First-principles data

Crystal; Space group; Method; Remark; Energy of mixing from Na2InAl and K2InAl in the F-43m structure [meV/atom]
KNa3In2Al2; P-4m2; DFT-PBE; doubtful: it includes the strain energy of another functional's geometry; 19.02